Compound  Symmetry  Case  Theory  Result
PtPdAg14  Amm2  neutral Ag vacancy (site 4 of 7), 32-atom cell  HSE06  mean density of states in a window of roughly ±0.4 eV centred on EF 0.254 states/eV per atom
MgZrPd  P31m  Nb substituting for Zr, 1 in 9  r2SCAN  mean density of states in a window of roughly ±0.4 eV centred on EF 0.770 states/eV per atom
orthorhombic TaNb₂W₄Mo  #47  -  HISS  mean density of states in a window of roughly ±0.4 eV centred on EF 0.461 states/eV per atom
tetragonal ZrNb₂N  #129  -  r²SCAN+D3(BJ)-ATM  mean density of states in a window of roughly ±0.4 eV centred on EF 0.728 states/eV per atom
tetragonal Mn₂Fe₅Ni₇  #123  -  LDA  mean density of states in a window of roughly ±0.4 eV centred on EF 1.217 states/eV per atom; spin polarization near EF -3.17 %; maximum local spin moment 2.404 μB
tetragonal YScNb₂Ge₂  #99  V_{Ge}× (next to 4 Nb, 1 Sc and 4 Y), 24-site supercell  HSE06  mean density of states in a window of roughly ±0.4 eV centred on EF 0.677 states/eV per atom
rhombohedral Y₈C₃N  #166  -  HSE06  mean density of states in a window of roughly ±0.4 eV centred on EF 0.498 states/eV per atom
tetragonal ScRh₂NiB  #123  V_{Ni}×, 30-site supercell  SG4  mean density of states in a window of roughly ±0.4 eV centred on EF 0.234 states/eV per atom